At the r²SCAN+U level, CrSn(PO$_{4}$)$_{2}$ in P2$_{1}$/m, #11 shows a sizes of spin moments (with spin-orbit coupling, Cr) of 3.09 μB. At the r²SCAN+U level, RaNi$_{3}$V$_{2}$O$_{8}$(OH)$_{2}$ in R$\bar{3}$m, #166 shows a sizes of spin moments (with spin-orbit coupling, Ni) of 1.67 μB. According to r2SCAN, potassium octafluororhenate(VI) in Pnma, #62 has a sizes of spin moments (with spin-orbit coupling, Re) of 0.48 μB and a net spin moment (with spin-orbit coupling) of 0.98 μB per formula unit. According to r²SCAN+rVV10, Sr$_{2}$PuS$_{4}$ in Pbam, #55 has a sizes of spin moments (with spin-orbit coupling, Pu) of 3.80 μB and a net spin moment (with spin-orbit coupling) of 3.86 μB per formula unit. According to r2SCAN, Li$_{3}$PaU$_{2}$Se$_{6}$ in C2/m, #12 has a sizes of spin moments (with spin-orbit coupling, Pa) of 1.11 μB and a sizes of spin moments (with spin-orbit coupling, U) of 2.48 μB. At the r2SCAN level, WNi$_{4}$Pt$_{5}$ in P4/mmm, #123 shows a sizes of spin moments (with spin-orbit coupling, Ni) of 0.90 μB. According to r2SCAN, Na5AmTaP4 in Cc has a sizes of spin moments (with spin-orbit coupling, Am) of 6.16 μB and a net spin moment (with spin-orbit coupling) of 6.85 μB per formula unit. At the r²SCAN+U level, Li$_{4}$TaVO$_{6}$ in C2, #5 shows a sizes of spin moments (with spin-orbit coupling, V) of 1.49 μB. According to r2SCAN, NiUSe3 in Pnma has a sizes of spin moments (with spin-orbit coupling, U) of 1.88 μB and a net spin moment (with spin-orbit coupling) of 1.89 μB per formula unit. At the r²SCAN+U level, Sr10Cu5W2Mo3O30 in P-1 shows a sizes of spin moments (with spin-orbit coupling, Cu) of 0.72 μB. At the r²SCAN+rVV10 level, Tl$_{3}$LaPu$_{2}$Te$_{6}$ in C2/m, #12 shows a sizes of spin moments (with spin-orbit coupling, Pu) of 4.80 μB. At the r2SCAN level, BiCu$_{2}$O$_{2}$(AsO$_{4}$) in Pnma, #62 shows a sizes of spin moments (with spin-orbit coupling, Cu) of 0.63 μB. At the r2SCAN level, Ca$_{2}$MnIr$_{3}$Ge$_{4}$ in P$\bar{4}$m2, #115 shows a sizes of spin moments (with spin-orbit coupling, Mn) of 3.60 μB. According to r2SCAN, Hf$_{2}$FeIr$_{2}$CuGa$_{2}$ in P$\bar{4}$m2, #115 has a sizes of spin moments (with spin-orbit coupling, Fe) of 2.30 μB. According to r²SCAN+rVV10, V$_{2}$WTe$_{6}$ in C2/m, #12 has a sizes of spin moments (with spin-orbit coupling, V) of 1.45 μB. According to r2SCAN, Ce$_{2}$Np$_{2}$S$_{7}$ in Imm2, #44 has a sizes of spin moments (with spin-orbit coupling, Ce) of 0.75 μB and a net spin moment (with spin-orbit coupling) of 7.71 μB per formula unit. According to r²SCAN+rVV10, NaScPuCl$_{6}$ in P$\bar{3}$1c, #163 has a sizes of spin moments (with spin-orbit coupling, Sc) of 0.30 μB, a sizes of spin moments (with spin-orbit coupling, Pu) of 4.93 μB and a net spin moment (with spin-orbit coupling) of 5.86 μB per formula unit. At the r²SCAN+rVV10 level, Na$_{4}$MnSc$_{3}$Te$_{8}$ in R$\bar{3}$m, #166 shows a sizes of spin moments (with spin-orbit coupling, Mn) of 4.25 μB and a net spin moment (with spin-orbit coupling) of 4.18 μB per formula unit. At the r²SCAN+rVV10 level, CsNpCl$_{6}$ in R$\bar{3}$m, #166 shows a sizes of spin moments (with spin-orbit coupling, Np) of 1.98 μB. According to r2SCAN, WCrPt14 in P4/mmm has a sizes of spin moments (with spin-orbit coupling, Cr) of 3.02 μB. According to r²SCAN+U, InCrUO$_{6}$ in P$\bar{3}$1c, #163 has a sizes of spin moments (with spin-orbit coupling, Cr) of 2.41 μB and a net spin moment (with spin-orbit coupling) of 2.99 μB per formula unit. According to r²SCAN+U+rVV10, PbInTiI6 in P1 has a sizes of spin moments (with spin-orbit coupling, Ti) of 0.96 μB and a net spin moment (with spin-orbit coupling) of 1.00 μB per formula unit. At the r2SCAN level, Ra$_{2}$AmReO$_{6}$ in Fm$\bar{3}$m, #225 shows a sizes of spin moments (with spin-orbit coupling, Am) of 5.05 μB and a sizes of spin moments (with spin-orbit coupling, Re) of 0.88 μB. At the r2SCAN level, Ta$_{6}$V$_{3}$Co$_{3}$C$_{2}$ in Imm2, #44 shows a sizes of spin moments (with spin-orbit coupling, Co) of 1.22 μB and a net spin moment (with spin-orbit coupling) of 3.71 μB per formula unit.